amorphous-phase InGaZnO<sub>4</sub>, In atom (bonded to 4 O and 1 H; to 5 O without the defect; 1.97 Å from the defect) at interstitial H (charge -1; as H on metal; nearest metals Zn at 1.8 Å, In at 2.0 Å, Ga at 2.8 Å, Ga at 3.1 Å and In at 3.2 Å) | HSE06 on r2SCAN geometries (remark: such values missed their lab check, which had only other elements; a learned potential made the glass; usually not the lowest form at this charge) | ¹¹⁵In NQCC (C_Q) -209 MHz